Crystal	Space group	Case	Functional	Volume per atom [Å³/atom]
Pd4Cu3Sn2	C2/m	+1% biaxial strain in the (100) plane	r²SCAN	15.2
SrMg2Pd	Cmcm	-	PBEsol	24.5